* wurtzite GaN (space group P6₃mc, no. 186), iron incorporated on the gallium sublattice adjacent to phosphorus incorporated on the nitrogen sublattice, charge -1, spin 2, about Cs symmetry, nucleus: Fe with 3 N at 1.99 to 2.07 Å and 1 P at 2.25 Å, part of the defect and with the most spin: PBEsol on HSE06 geometries (remark: transition-metal guests' couplings missed their lab check; the orbital term is left out, and may be large) isotropic ⁵⁷Fe hyperfine coupling a -8.78 MHz, axial ⁵⁷Fe hyperfine coupling b (A∥ = a + 2b) 4.86 MHz